Simulation summary

Compound & Symmetry & Method & Result \\
\hline
monoclinic C$_{6}$H$_{5}$FN$_{2}$O & No. 14 & r2SCAN+rVV10 & average QTAIM atomic volume of C 9.5 Å^3; average QTAIM atomic volume of H 5.2 Å^3; average QTAIM atomic volume of O 16.5 Å^3; average QTAIM atomic volume of N 13.6 Å^3; average QTAIM atomic volume of F 15.8 Å^3 \\
hexagonal La$_{5}$Ge$_{3}$C & No. 193 & DFT (r2SCAN) & atomic volume 27.4 A^3/atom \\
BaCu(CO3)2 & P-1 & r2SCAN+U & average QTAIM atomic volume of Ba 24.2 Å^3; average QTAIM atomic volume of Cu 10.6 Å^3; average QTAIM atomic volume of C 3.3 Å^3; average QTAIM atomic volume of O 14.6 Å^3 \\
Y2ScAl3 & P4/mmm & DFT (r2SCAN) & ratio of absorption cross-section to particle volume for a small sphere suspended in water at wavelengths of 400 to 700 nm 13 μm²/μm³; ratio of absorption cross-section to particle volume for a small sphere suspended in water at wavelengths of 700 to 1350 nm 3.3 μm²/μm³ \\
YbAl3CmO7 & Cmm2 & DFT (r2SCAN) & theoretical E$_{g}$^SOC 0.00 eV \\
tetragonal CuMn$_{2}$CrN & No. 115 & DFT (r2SCAN) & atomic volume 12.1 A^3/atom \\
cubic RhRuMnZr & No. 216 & DFT (r2SCAN) & mean atoms-in-molecules (AIM) charge on Zr 1.62 e; mean atoms-in-molecules (AIM) charge on Mn 0.65 e; mean atoms-in-molecules (AIM) charge on Ru -1.09 e; mean atoms-in-molecules (AIM) charge on Rh -1.19 e \\
Sr3YbI8 & Cm & r2SCAN+rVV10 & E above hull 39 meV atom⁻¹; E$_{coh}$ 3.50 eV atom⁻¹; mass density 4.84 g cm⁻³; heat of formation with spin-orbit effects included -1.827 eV atom⁻¹ \\